Computed values

Formula	Symmetry	System	Theory	Remark	Result
wurtzite AlN	P63mc	Ge on Al's site next to Zr on Al's site, charge 0	r2SCAN	-	Bader charge of N (one atom 2.0 Å from the defect's centre) -2.16 e; Bader charge of N (one atom 2.2 Å from the defect's centre) -2.20 e; Bader charge of N (mean over 2 atoms 2.6 Å from the defect's centre) -2.23 e; Bader charge of Al (mean over 2 atoms 2.8 Å from the defect's centre) 2.41 e; Bader charge of Al (one atom 2.9 Å from the defect's centre) 2.41 e; Bader charge of N (mean over 2 atoms 3.0 Å from the defect's centre) -2.17 e
monoclinic ZrO2	-	complex of zirconium-site aluminum and zirconium-site aluminum, charge 0, atom: Zr with 6 O at 2.00 to 2.26 Å, 3.6 Å from the defect	r2SCAN	-	Bader charge of Zr (ground state) 2.62 e; change in the Bader charge of Zr (from the perfect crystal) -0.04 e
Si0.5Ge0.5(100)-(2×1) with one Cl per dimer atom	-	etch step H(g) → H (on the site's own Si), with the surface's Si-Ge parted (the first reaction of H• near the Si-Ge back bond of (*Ge)(*GeCl)(*Si)SiCl), surface unit cell of 1.22 nm²	transition-state theory on HSE06-D3(BJ)//r2SCAN+rVV10	this method missed its lab check on barriers; another bond may react more easily; one random arrangement of the alloy; semilocal DFT tends to lower or remove radicals' barriers; the saddle may be that of another motion	log10 of the rate of crossing the barrier in s⁻¹ (from the gas at 1 Torr, per free site, 25 °C) 5.1; log10 of the rate of crossing the barrier in s⁻¹ (from the gas at 1 Torr, per free site, 250 °C) 5.2; log10 of the rate of crossing the barrier in s⁻¹ (from the gas at 1 Torr, per free site, 600 °C) 5.3
non-polar orthorhombic (Pbcn) HfO2 with Si on 6.25% of the cation sites and Sn on 6.25% of the cation sites	-	stress-free, one quasi-random Hf28Si2Sn2O64 cell	r2SCAN+rVV10	not checked against measurements; the polar phase is strongly distorted	energy relative to the polar Pca21 phase 9.0 meV per formula unit
H/3C-SiC(001)-2×1	-	reaction CH4(g) + H* → CH3* + H2(g) (exchange with a surface group; the two bonds swap partners) at a surface Si atom, surface cell area 1.52 nm²	r2SCAN+rVV10	not checked against measurements	adsorption energy before reaction (negative if bound) -0.10 eV; reaction energy (from the separated reactants to the separated products) 0.33 eV; reaction energy (from the separated reactants to the adsorbed products, before desorption) 0.30 eV; desorption energy of the gaseous product 0.03 eV
monoclinic HfO2(-111) after chlorination, with terminal and bridging Cl densities of 2.3 and 6.9 per nm²	-	recoil ejection of O from the surface, outward normal impulse on the oxygen atom, bound to the surface via 4 hafnium neighbors and recessed 3.14 Å from the highest atom, 1.31 nm² simulation cell at 0 K	r2SCAN+rVV10 on r2SCAN geometries	not checked against measurements	frozen-atom removal energy (to take neutral O far away with every atom frozen) 9.67 eV
dissociation step H2(a) → 2 H(a) over Mo(110) with an adlayer of 3.6 PF3 per nm²	-	1.12 nm² surface supercell	harmonic transition-state theory on r2SCAN+rVV10//rev-vdW-DF2	the same calculation in rev-vdW-DF2 missed its lab check on clean surfaces' barriers; any barrier to entering the layer is left out	log10 of the reaction probability per collision from the gas (300 °C, if the layer doesn't block it) 0.0
reaction Ir(EtCp)(cod)* → Ir(cyclo[C(CH2CH2)CHCHCHCH])(cod)* + H* on Ir(100)	-	cod: 1,5-cyclooctadiene	rev-vdW-DF2	this method missed its lab check	activation barrier from the adsorbed reactant 0.52 eV; energy of the transition state relative to the gas-phase reactant -1.29 eV
TaF5* → TaF4* + F* on Cl-precovered, Si-terminated TaSi2(10-12) (7.9 Cl/nm²)	-	1.53 nm² surface supercell	harmonic transition-state theory on rev-vdW-DF2	this method missed its lab check on clean surfaces' barriers; the surface itself rearranges; counts from the reactant's rearranged layer; the top may be too high, as its layer is in a higher form than the reactant's; may include a further rebuilding of the surface; may be too fast, as any rise to the separated fragments isn't counted	log10 of the reaction probability per collision from the gas (300 °C, if the layer doesn't block it) -17.4
(111) facet of Y2O3 in the bixbyite structure, hydroxylated to 3.1 bridging OH per nm²	-	surface O atom (bonded to H and 3 Y; 0.6 Å below the adsorbate-free surface's top heavy atom) beside reacted EtSH (split into C2H5S (on Y) and H (on O)), areal coverage of 0.52 per square nanometer	r2SCAN+rVV10	other products may be lower	bond length O-H 0.96 Å; shortest bond length O-Y 2.36 Å; longest bond length O-Y 2.49 Å
inward diffusion of fluorine at the Si-terminated (021) surface of C49 TiSi2	-	axes a < c < b, 1.2 F atoms/nm², from its most stable site up to 2.37 Å deep to that 2.37 to 4.73 Å deep	rev-vdW-DF2	not checked against measurements; the real surface would probably be partly covered by its own adatoms; a host atom moved far off its site; metastable, as a structure with a displaced host atom lies lower; a lower route may have been missed	overall barrier (without zero-point energy) 1.07 eV; zero-point correction to the barrier 0 eV; rate prefactor (300 °C) 3.7e+12 s⁻¹
orthorhombic Hf0.5Zr0.5O2(100) on amorphous SiO2	-	added Al atom (bonded to 4 O at 1.75 to 1.85 Å; 0.9 Å into the orthorhombic Hf0.5Zr0.5O2 from the interface) at an O vacancy with 2 Al in place of Zr and Hf beside it (charge 0; 1.2 Å into the orthorhombic Hf0.5Zr0.5O2 from the interface) in a stack	PBEsol ΔSCF on HSE06 geometries	atoms' shifts narrowly missed their lab check; one small model of the interface; the alloy is an ordered stand-in	core-level Al 2p binding energy (from the valence band maximum of orthorhombic Hf0.5Zr0.5O2, calibrated to one measured line) 72.76 eV
amorphous In-Zn-O with In:Zn = 2:1	-	O atom (bonded to 2 In and 2 Zn; 3.17 Å from the defect) at interstitial H (charge -1; as a hydroxyl; nearest metals Zn at 2.4 Å, Zn at 2.5 Å, Zn at 2.5 Å, Zn at 2.6 Å and In at 3.0 Å)	r2SCAN	such values missed their lab check; a learned potential made the glass; it may ionize in a larger cell; metals trap two of the electrons, and in HSE06 such forms are almost never as stable as charge +1	quadrupole coupling C_Q of ¹⁷O 1.98 MHz; field-gradient asymmetry η 0.57
a-InGaZnO (In:Ga:Zn = 3:1:1)	-	O atom (neighbours Ga at 2.09 Å (which has 5 O), In at 2.18 Å (5 O), In at 2.18 Å (6 O), Zn at 2.29 Å (4 O), In at 2.29 Å (6 O)), defect-free quenched configuration #7	HSE06 ΔSCF on r2SCAN geometries	not checked against measurements; a learned potential made the glass	core-level O 1s binding-energy shift (relative to its element's mean in the defect-free film) -0.06 eV
HfZrO4	Pc	oxygen-site nitrogen, O position, neighbour shell 1 Hf + 2 Zr averaging 2.11 Å, spin moment 0 μB at q = +3, 1 μB at q = +2, metastable at q = +2	HSE06	it has rearranged away from the named sites; a lower electronic state was found; the carrier changes its orbital on the way; one vibration describes it poorly; the host also self-traps holes; such barriers missed their lab check, and real ones can be far lower	classical capture barrier from the configuration-coordinate curves (hole capture at charge +2) 0.16 eV; Marcus capture barrier (hole capture at charge +2) 0.12 eV
theta-Al2O3	-	complex of aluminum-site magnesium and aluminum-site magnesium, lowest-energy configuration for each charge state	HSE06	the pair may not be bound; not checked against measurements	relaxation volume (charge -1, Fermi level at the valence band top) 11.8 Å³; relaxation volume (charge -1, Fermi level at the conduction band bottom) 4.5 Å³
HfB2	P6/mmm	tin impurity atoms dissolved, Δμi ≤ 0 and vacancy E_f ≥ 0 as the only bounds on the rich limits, no limits from other compounds	PBEsol on r2SCAN geometries	the same calculation in r2SCAN missed its lab check; may not be converged with the cell's size; this route is in doubt	equilibrium activation energy of diffusion by Hf vacancies, from its most stable site (Hf-rich) 11.09 eV; equilibrium activation energy of diffusion by Hf vacancies, from its most stable site (B-rich) 7.10 eV
isolated Ga adatom on Al(100)	-	-	r2SCAN+rVV10	this method missed its lab check on barriers	hopping diffusion barrier in the easiest direction 0.516 eV; barrier for exchange with a surface atom 0.367 eV
amorphous In-Zn-O with In:Zn = 5:1	-	O atom (neighbours Zn at 1.93 Å (which has 5 O), In at 2.10 Å (5 O), In at 2.14 Å (6 O)), non-defective cell, melt-quench realization 3, spectrum broadened by 1 eV, photon energies calibrated using the experimental ZnO peak	LAK with a full core hole on r2SCAN geometries	such values missed their lab check; a learned potential made the glass	onset of the O K-edge absorption (where the cross-section reaches 0.25 Mb) 531.07 eV; centroid of the O K-edge absorption (over 528 to 548 eV) 538.58 eV; peak energy of the O K-edge absorption (1st of 2 peaks) 535.6 eV; peak energy of the O K-edge absorption (2nd of 2 peaks) 546.1 eV
CO loss from Ru(CO)5* to give Ru(CO)4* and CO* on Ru(0001) with a pre-existing adlayer of 3.8 CO per nm²	-	1.59 nm² surface supercell	rev-vdW-DF2	this method missed its lab check on clean surfaces' barriers; a ligand is bound by another atom than usual; it may split as it lands; the saddle is mainly another motion than the bond's breaking	activation barrier from the adsorbed reactant 0.04 eV
bare β-Si3N4(0001)	-	Ta atom (bonded to 4 N and H, and to N of the surface) of intact adsorbed Ta(NtBu)(NEt2)3, coverage 0.67 per nm²	r2SCAN on r2SCAN+rVV10 geometries	the surface is metastable, as it has a lower form	Bader charge of Ta (ground state) 2.38 e; Bader charge of Ta (with the core hole, counting its charge) 2.12 e; adsorbate's gain of Bader electrons with the core hole (which overstates the charge transfer) 0.25
(2×1)-reconstructed Si(100) surface with each dimer atom capped by a single H	-	band of the symmetric Ir-O stretch of O bonded to C and Ir (mixed with the C-C stretch of CH3 bonded to C; one mode per cell) at the reacting site after the step Si-H* + Ir(acac)3 → Si-Ir(acac)2* + Hacac, 1.2 nm² supercell	PBEsol	not checked against measurements; the product may have lower forms	infrared intensity (per cell, field normal to the surface) 0.0 km/mol
α-cristobalite SiO2(101) slab bearing 4.9 single silanols (≡Si-OH) per square nanometer of surface	-	band of the C-C stretch of CH bonded to two C and Hf (the lower in wavenumber of 2 such; one mode per cell) at the reacting site after the step O-Hf(C5H5)(NMe2)(OH)* + H2O → O-Hf(C5H5)(OH)2* + HNMe2 (earlier: HfCp(NMe2)3 binds at O-H and loses NMe2 as HNMe2, then H2O replaces the grafted group's NMe2 with OH, releasing HNMe2), 1.6 nm² supercell	PBEsol	such values missed their lab check in r2SCAN+rVV10; the product may have lower forms	harmonic wavenumber 1133 cm-1
H-Ge(111) surface with each top Ge atom singly terminated	-	etch step (*Ge)GeH2(OH) + HF(g) + H2O(g) → *GeH + GeH2F(OH)(g) + H2O(g) (HF breaking the last Ge-Ge back bond, with H2O as the proton's relay), 1.25 nm² supercell	transition-state theory on r2SCAN+rVV10	this method missed its lab check on barriers	log10 of the rate constant of crossing the barrier in s⁻¹ (from the adsorbed state, 25 °C) -15.1; log10 of the rate constant of crossing the barrier in s⁻¹ (from the adsorbed state, 250 °C) -3.6; log10 of the rate constant of crossing the barrier in s⁻¹ (from the adsorbed state, 600 °C) 2.5